{"compound": "Ba2Ir2Al", "space_group": "#15", "method": "r2SCAN", "ρ_calc [g/cm^3]": 9.09, "energy relative to competing phases [meV per atom]": 152, "energy of cohesion [eV/atom]": 4.80, "DOS at the Fermi level [per eV per atom]": 0.42}
{"compound": "(001)-oriented Cu2CdSiS4 surface", "space_group": "#121", "method": "r2SCAN+rVV10", "IP [eV]": 5.15}
{"compound": "Sm3IrIn5", "space_group": "#189", "system": "neutral vacant indium site (VIn), In-rich conditions", "method": "r2SCAN", "formation energy [eV]": 1.77}
{"compound": "LiHgAl3Si3O12", "space_group": "#2", "method": "HSE06", "computed band-gap energy [eV]": 4.86}